When TiRuFeAl (space group No. 216) is calculated with DFT-PBEsol, the cell volume per atom is 13 Å³ per atom.
We ran DFT-r2SCAN on Pt7Ni2 (space group No. 162) and found that its cell volume per atom is 15 Å³ per atom.